Compound; Symmetry; Case; Method; Remark; Result
K₂Ca₃Co₈Ge₈; No. 139; -; r2SCAN+rVV10; -; volume 18.9 Å³/atom
Ni₂GaSb₂; No. 164; -; r²SCAN; -; formation energy -0.20 eV/atom
Al35CmN36; P3m1; -; HSE06; -; calculated band gap 4.76 eV
ScTiCo₂Si₂; No. 31; (011) facet; RPBE; -; adsorption energy of N by RPBE -1.38 eV
SrPdO₃; No. 63; -; HSE06; -; "calculated least direct gap 2.11 eV; calculated band gap with spin-orbit coupling 2.12 eV"
TmAgSe2; P-421m; -; HSE06; 4f levels left out; calculated band gap 1.86 eV
Sc3RuBr4; Pnma; -; a learned potential, on a structure that the potential relaxed and DFT didn't; -; "volume by a learned potential, on a structure that it relaxed and DFT didn't 25.42 Å³ per atom; formation energy by a learned potential, on a structure that it relaxed and DFT didn't -1.441 eV per atom; energy above rivals by a learned potential, on a structure that it relaxed and DFT didn't 45 meV per atom"
Gd3Be2AlO8; P21/c; -; r²SCAN; -; formation energy -3.39 eV/atom
alpha-Sr₂GeN₂; -; -; r²SCAN; -; "shear modulus 40 GPa; Young's modulus 101 GPa"
CsNa₂Th₄Mg₆P₆N₄F; No. 139; -; r2SCAN+rVV10; -; net magnetic moment 0.00 μB/atom
ScZrCoNi₂ZnSb₃; No. 156; -; r2SCAN+rVV10; -; "shear modulus 59 GPa; Young's modulus 152 GPa"
Ba3SrSn4O12; Pmmm; -; r2SCANh; -; calculated band gap 2.69 eV